Computed values

Crystal  Symmetry  System  measured  Theory  Result
TaWN2  P4/mmm  -  -  r²SCAN  density 15.59 g/cm³; average distance from each atom to its closest neighbor 2.185 Å; unit-cell parameter a 3.094 Å; cell length c 4.371 Å; average W-site bond length (6 nearest neighbors) 2.187 Å
Li2CdPb  P-6m2  -  -  r²SCAN  density 6.322 g/cm³; average distance from each atom to its closest neighbor 2.694 Å; unit-cell parameter a 4.483 Å; cell length c 5.033 Å; average Pb-site bond length (6 nearest neighbors) 2.876 Å
CdZn2S3  P3m1  -  -  PBEsol  density 4.483 g/cm³; average distance from each atom to its closest neighbor 2.347 Å; unit-cell parameter a 3.882 Å; cell length c 9.631 Å; average S-site bond length (4 nearest neighbors) 2.391 Å
ordered MoS0.5Se1.5  P-3m1  ordered, space group P-3m1, 20% unlike pairs  -  PBE+D3(BJ)  density 6.681 g/cm³; average distance from each atom to its closest neighbor 2.486 Å; unit-cell parameter a 3.244 Å; cell length c 25.13 Å
β-Sn3N4  P63/m  started as P63  Sn3N4 (γ, spinel, Fd-3m): density 7.42 g/cm³  r²SCAN  density 5.859 g/cm³; average distance from each atom to its closest neighbor 2.032 Å; unit-cell parameter a 8.856 Å; cell length c 3.440 Å; shortest interatomic distance involving Sn 2.028 Å
Cd2SeTe  C2/m  -  -  PBEsol  density 7.228 g/cm³; average distance from each atom to its closest neighbor 2.820 Å; unit-cell parameter a 13.70 Å; b-axis length 4.085 Å; cell length c 7.206 Å; β (conventional cell) 100.5 deg
Al3B5P8  P3m1  -  -  r²SCAN+D3(BJ)  density 2.490 g/cm³; average distance from each atom to its closest neighbor 2.038 Å; unit-cell parameter a 3.254 Å; cell length c 27.83 Å; mean radius of the first coordination shell around the phosphorus site 2.110 Å
Mg3BiH3  Pm-3m  -  -  PBEsol  density 3.206 g/cm³; average distance from each atom to its closest neighbor 2.642 Å; unit-cell parameter a 5.285 Å; average Bi-site bond length (6 nearest neighbors) 2.642 Å